First-principles data

With r²SCAN, we obtain for an O atom (neighbours Zn at 1.93 Å (which has 5 O), Zn at 2.00 Å (4 O), Zn at 2.03 Å (4 O), In at 2.18 Å (4 O); 3.02 Å from the defect) at an O vacancy (charge +1; the missing O was bonded to 1 In and 2 Zn; nearest metals Zn at 1.9 Å, In at 2.0 Å, Zn at 2.9 Å, Zn at 3.3 Å and Zn at 3.4 Å) in amorphous In-Zn oxide (In:Zn = 1:2) (remark: a learned potential made the glass; it may ionize in a larger cell; this form is never the stable one in HSE06) a s-like net spin within the atom's PAW radius of 0.007 electrons and a p-electron spin moment of the atom within its PAW sphere of 0.065 electrons.
Calculations on the HCOOH* + Br* → HCOO* + HBr* step on the (321) surface of Mo with r2SCAN+rVV10//rev-vdW-DF2 (remark: the same calculation in rev-vdW-DF2 missed its lab check) yield an activation energy relative to the separately adsorbed reactants of 1.65 eV.
With B2GP-PLYP-D3(BJ)//ωB97X-D3(BJ), we obtain for the gas-phase ion-pair formation e⁻ + WEtF5 → WEtF4⁺ + F⁻ + e⁻ (remark: not checked against measurements) a thermochemical onset at 0 K of 9.07 eV.
With rev-vdW-DF2, we obtain for Mo/N-terminated β-Mo2N(001) with adsorbed MoOBr2 (remark: some starts fell apart, so it may be short-lived) a ΔE_ZPE,ads of 0.04 eV, a net Bader charge of the adsorbate of -0.84 e, a ΔΦ_ads at an area of 1.08 nm² per adsorbate of 0.22 eV and an upper end of the adsorbate's harmonic vibrational spectrum of 737 cm-1.
Calculations on BaAl2Si2 (Cmcm, #63) (r2SCAN structure, axes a < c < b) with PBEsol + Boltzmann transport with a constant mean free path (remark: not checked against measurements) yield a transverse orbital magnetoresistance ratio averaged over three axes for field times mean free path of 100 T nm of 3.5 %, a transverse orbital magnetoresistance ratio averaged over three axes for field times mean free path of 1000 T nm of 76 %, a longitudinal orbital magnetoresistance Δρ/ρ at Bℓ = 100 T nm, averaged over three axes of 1.7 % and a longitudinal orbital magnetoresistance Δρ/ρ at Bℓ = 1000 T nm, averaged over three axes of 18 %.
Calculations on the etch step (*O)2SiF(OH) + HF(g) → (*O)SiF2(OH) + *OH (HF breaking the Si-O back bond) on amorphous SiO2 surface with an OH density of 4.1 nm⁻² (at a site where one Si atom starts bonded to F at 1.59, O at 1.59, O at 1.61, O at 1.63 Å, 1.45 nm² cell) with rev-vdW-DF2//r2SCAN+rVV10 (remark: r2SCAN+rVV10 missed its lab check on barriers; a higher saddle may lie on the way; one patch of a glass that a learned potential made; one site of one small amorphous model; the reference surface relaxed to a lower form; the surface is metastable, as it has a lower form) yield a reaction barrier with respect to the adsorbed reactant of 1.09 eV, a ΔE_TS (relative to the separated reactants) of 0.41 eV and an energy barrier for the back reaction of 0.69 eV.
With HSE06, we obtain for the P-H pair (P_Si–H_i) in 4H-silicon carbide (P63mc, #186) (on the hexagonal site of Si, net spin 1 μB at charge +1 and 0 μB at charge 0, in a metastable form at charge 0) (remark: one charge is never the lowest (negative U); such values missed their lab check) a FWHM at 0 K of the luminescence from electron capture by a centre of charge +1 of 0.40 eV and a 0 K emission peak width (FWHM) for capture of a VBM hole by the 0 charge state of 0.45 eV.
Calculations on the aqueous cleavage of the Si-N bond of Si(OSiH3)3-NHSiH3 (a cluster model of silicon oxynitride) by acid hydrolysis with H3O⁺ (3 further explicit waters, etchant at 1 mol/L, associative path) with PBE0-D3(BJ)/SMD//B3LYP-D4 (remark: this method missed its lab check) yield a G_rel of the reactant complex (RC) at 25 °C, with the infinitely separated reactants set to zero of 31.2 kJ mol⁻¹, a G(TS1) − G(separated reactants) for Si–O formation at 25 °C of 59.5 kJ mol⁻¹, a ΔG(INT) vs. separated reactants (adduct, 25 °C) of 37.9 kJ mol⁻¹, a Gibbs free energy of TS2 (Si–N bond cleavage with H transfer) relative to the separated reactants at 25 °C of 52.7 kJ mol⁻¹ and a product-complex free energy at 25 °C, referenced to the free reactants of -25.3 kJ mol⁻¹.
With r²SCAN, we obtain for an O atom (bonded to 2 In and 1 Ga; 2.46 Å from the defect) at interstitial H (charge +1; as a hydroxyl; nearest metals Zn at 2.4 Å, Ga at 2.5 Å, In at 2.8 Å, In at 2.9 Å and Zn at 2.9 Å) in InGaZnO4 with an amorphous structure (remark: such values missed their lab check; a learned potential made the glass; includes a lasting rearrangement of the glass; the sign means little, as η is near 1) a ¹⁷O C_Q of -5.07 MHz and an asymmetry η_Q of the quadrupole coupling tensor of 0.99.
Calculations on an ordered monolayer of the alcohol C18H38O (R-OH → RO* + H*, R = octadecyl, H* on a surface anion) on HfO2(-111) (monoclinic, clean surface) (4.58 molecules per nm², 2 per cell) with rev-vdW-DF2 (remark: this kind of calculation missed its lab check; such changes were mostly too negative; protons moved, so the layer isn't quite the equation's product) yield a Φ_coated − Φ_uncoated (step in E_vac at zero band bending) of -1.83 eV.
With RPBE//r2SCAN+rVV10, we obtain for the removal of one surface atom as Cu(g) on Cu(111) slab, initially bare, with H surface coverage of 13.7 atoms per square nanometre (0.66 nm² cell) (remark: not checked against measurements; an upper bound) an energy of removal at the most favourable site found, using surface ligands where any are needed of 3.69 eV.
With optB88-vdW//rev-vdW-DF2, we obtain for atomic nickel adsorbed as a layer on Si-terminated NiSi2(111) (1.15 nm² cell) (remark: not checked against measurements; lies above a mixture of thinner and denser layers in rev-vdW-DF2) a mean energy of formation per adsorbate from Ni(s) at 5.2 per nm² of -0.17 eV.
With rev-vdW-DF2//r2SCAN+rVV10, we obtain for the removal of one surface atom as AlF(g) on initially bare Al(100), after adsorbing 25.1 F per nm² (1.27 nm² cell) (remark: not checked against measurements; a rebuilt layer, which a real surface needn't reach; an upper bound) an energy of removal at the most favourable site found, using surface ligands where any are needed of 3.82 eV.
With PBEsol on r2SCAN+rVV10 geometries, we obtain for perovskite CaTiO3 (stress-free, space group Pnma, pseudocubic axes a ≤ b ≤ c) (remark: not checked against measurements) an average oxygen Born charge along a of -3.14 e, an average Born dynamical charge of O along b of -3.15 e and a ⟨Z*_cc⟩ of O of -3.15 e.
With B2GP-PLYP-D3(BJ)//ωB97X-D3(BJ), we obtain for the gas-phase dissociative electron attachment e⁻ + P(vinyl)3 → P(vinyl)2 + C2H3⁻ (remark: not checked against measurements) a thermochemical onset at 0 K of 2.56 eV.
Calculations on diffusion of the Al self-interstitial along the Σ5 (310)[001] symmetric tilt grain boundary in CsCl-type RhAl with r²SCAN (remark: not checked against measurements) yield a [001] migration barrier of 1.28 eV.
Calculations on the Zn-H pair (Zn_Si–H_i) in silicon (charge 0, spin 1/2, about C1 symmetry, nucleus: Zn with 1 H at 1.75 Å and 3 Si at 2.33 to 2.39 Å, part of the defect, 2.39 Å from the atom with the most spin) with PBEsol on HSE06 geometries (remark: probably depends on the cell's size; the sign means little, as η is near 1) yield a zinc-67 nuclear quadrupole coupling constant (NQCC) of -33.4 MHz.
Calculations on Ni2SbTe2 (P63/mmc, #194) (r2SCAN structure) with r²SCAN (remark: without dispersion, so weakly bound layers or chains may lie too far apart) yield an areal ballistic conductance for transport normal to the (0001) plane of 0.198 ×10¹⁵ S/m², an areal ballistic conductance for transport normal to the (10-10) plane of 0.424 ×10¹⁵ S/m², an areal ballistic conductance for transport normal to the (11-20) plane of 0.421 ×10¹⁵ S/m² and an areal ballistic conductance for transport normal to the (10-11) plane of 0.418 ×10¹⁵ S/m².
Calculations on dissociation of adsorbed cyclo[C(CH2CH3)CH2CH2CH2CH] into cyclo[C(CH2CH3)CH2CH2CHCH]* and H* on Ru(0001) with harmonic transition-state theory on r2SCAN+rVV10//rev-vdW-DF2 (remark: the same calculation in rev-vdW-DF2 missed its lab check on barriers) yield a log10 of the rate constant of the forward reaction in s⁻¹ at 200 °C of 11.7, a log10 of the rate constant of the forward reaction in s⁻¹ at 300 °C of 11.9, a log10 of the rate constant of the forward reaction in s⁻¹ at 400 °C of 12.1, a common logarithm of the rate constant of the back reaction in s⁻¹ per site, at 300 °C and unit coverages of 6.4 and a log10 of the reactive sticking coefficient at 300 °C of 0.0.
With one-shot HSE06 on r2SCAN+rVV10 orbitals and geometries, we obtain for a free-standing rutile (P42/mnm) SnO2(101) slab with 6 cation layers (with 1 × (3 O replaced by 2 N) on each face per 27 Å² cell) (remark: this method missed its lab check; the k-mesh can miss a band edge) an ionisation potential from the bulk valence band maximum averaged over the two faces of 8.02 eV.
Calculations on a C atom (in C8H11O2Si; bonded to 3 H and O; one of 2 alike) of the adsorbed product of the step O-H* + SiPh(OMe)3 → O-SiPh(OMe)2* + MeOH on hydroxylated α-Al2O3(0001), with 15.3 bridging OH per nm² (coverage 0.73 per nm²) with r2SCAN+rVV10 (remark: the product may have lower forms) yield a length of the C–H bond of 1.09 Å, a length of the C–O bond of 1.42 Å and a vertical offset Δz from the highest non-H atom of the pre-adsorption surface of 2.8 Å.
Calculations on the gas-phase reaction MoCl5(NHMe2) → MoCl5 + HNMe2 with a collision-limit estimate on PBE0-D3(BJ) (remark: not checked against measurements) yield an upper-limit estimate of log10(k_∞ / s⁻¹) at T = 200 °C of 6.7, an upper-limit estimate of log10(k_∞ / s⁻¹) at T = 300 °C of 8.8 and an upper-limit estimate of log10(k_∞ / s⁻¹) at T = 400 °C of 10.3.
With r2SCAN+rVV10, we obtain for wurtzite AlN with Sc on 41.7% of the cation sites ((0001) film at -3% biaxial strain, one quasi-random Al28Sc20N48 cell, uniform polarization reversal through the layered hexagonal structure) an average volume per cation in the transition-state structure of 20.68 Å³, a c/a ratio at the saddle point of 1.445 and a calculated band gap (at the transition state) of 1.65 eV.
Calculations on one H2 molecule in a-Si:H supercell of composition H12Si108 (hydrogen atomic fraction 10%) (at one cell's bottleneck, in a ring of 12 Si atoms, centred 1.46 Å from the nearest atom of the undisturbed glass, closest contact H to H 1.70 Å) with r2SCAN on r2SCAN+rVV10 geometries (remark: not checked against measurements; a learned potential made the glass; for the intact gas, which may also react with the glass) yield a permeation barrier (highest point on the lowest-barrier path through the glass, relative to the free gas) of 1.11 eV and a bottleneck energy of the easiest diffusion path through the glass, relative to the most stable site of 0.99 eV.
Calculations on substitutional defect Ag_Sn in an unsupported 1T-SnS2 sheet one monolayer thick with HSE06 (remark: the same atoms are lower as another defect; such values missed their lab check) yield a donor level (0/+) above E_v of 0.93 eV, a donor level (0/+) below E_c of 1.60 eV and an ε(+1/0) vs. vacuum of -6.52 eV.
With r2SCAN + SOC, we obtain for LaIrAs (I41md, #109) (r2SCAN structure) an areal ballistic conductance for transport normal to the (001) plane of 0.278 ×10¹⁵ S/m², an areal ballistic conductance for transport normal to the (100) plane of 0.327 ×10¹⁵ S/m², an areal ballistic conductance for transport normal to the (110) plane of 0.361 ×10¹⁵ S/m², an areal ballistic conductance for transport normal to the (101) plane of 0.337 ×10¹⁵ S/m² and an areal ballistic conductance for transport normal to the (111) plane of 0.364 ×10¹⁵ S/m².
With r2SCAN + a Boltzmann size-effect model, we obtain for Laves phase Mg2Cu3Si ((10-10) top surface, current along [-12-10], single crystal with fully diffuse surfaces) (remark: not checked against measurements; its bulk resistivity comes from a calculation that missed its lab check) a film resistivity ρ at t = 5 nm, T = 295 K of 19.4 μΩ-cm, a film resistivity ρ at t = 10 nm, T = 295 K of 15.5 μΩ-cm and a film resistivity ρ at t = 20 nm, T = 295 K of 13.1 μΩ-cm.
With TASK, we obtain for near-interfacial V_O in an amorphous HfO2/In2O3 bilayer, both layers amorphous (6.5 Å into the amorphous In2O3 from interface 1, at a site bonded to 4 In) (remark: one site in one model; one charge is only metastable; the glass itself may hold the carrier; a charge may be bound only by the small cell; a lower structure may be missing; the same calculation in HSE06 missed its lab check) an ε(+2/+1) − E_VBM, a-In2O3 of 2.17 eV.
With transition-state theory on r2SCAN+rVV10, we obtain for the reaction [C4H10O3P]H* + Hf(NEtMe)4 → [C4H10O3P]Hf(NEtMe)3* + HNEtMe (Hf(NEtMe)4 = tetrakis(ethylmethylamido)hafnium) at a full inhibitor layer of butylphosphonic acid (bound by BuPO3H2 → PC4H10O3* + ½ H2; 5.4 per nm²) on clean W(110) surface (1.48 nm² cell, gas at 10 Pa) (remark: not checked against measurements; from a constrained structure, not a true saddle; with estimated vibrations) an Arrhenius activation energy of the reaction from the adsorbed state at 250 °C of 5.72 eV, a log10(A / s⁻¹) for the reaction from the adsorbed state at 250 °C of 9.4, a base-10 logarithm of the unimolecular rate constant from the adsorbed state in s⁻¹ at 250 °C of -45.7 and a log10 of the reactive sticking coefficient at 250 °C of -60.3.
With RPBE//rev-vdW-DF2, we obtain for the reaction AlCl* → Al* + Cl* on Rh(111) (remark: this method puts whole depositions too far uphill) a reaction energy E_rxn, non-interacting separate adsorbates of 1.03 eV.
With LAK on r2SCAN geometries, we obtain for an H atom (nearest O at 0.978 and 2.61 Å; its O has Ga at 1.89 Å (which has 4 O), Ga at 2.11 Å (5 O)) at interstitial H (charge 0; as a hydroxyl; nearest metals Ga at 2.4 Å, Ga at 2.6 Å, Ga at 2.6 Å, Ga at 3.2 Å and Ga at 3.2 Å) in amorphous Ga2O3 (remark: a learned potential made the glass; this form is never the stable one in HSE06) a s-like net spin within the atom's PAW radius of -0.004 electrons.
Calculations on a freestanding (001)-oriented Hf0.5Zr0.5O2 thin film 6 cation layers thick, cut from the ferroelectric orthorhombic Pca2_1 phase (polar axis c, Hf and Zr in alternate planes, 1×2 cell, with 3 × (OH⁻ added on the positive face and H⁺ added on the negative face) per 53 Å² cell) with r2SCAN+rVV10 (remark: not checked against measurements) yield a mean cation q_Bader (cation layer 1 from the +P face) of 2.64 e, a mean cation q_Bader (cation layer 2 from the +P face) of 2.66 e, a mean cation q_Bader (cation layer 3 from the +P face) of 2.67 e, a mean cation q_Bader (cation layer 4 from the +P face) of 2.67 e, a mean cation q_Bader (cation layer 5 from the +P face) of 2.66 e and a mean cation q_Bader (cation layer 6 from the +P face) of 2.63 e.